DFT results

crystal; space group; theory; cell volume per atom [A^3/atom]
tetragonal Al2Nb4TiSi; I4/mcm; PBE; 16.7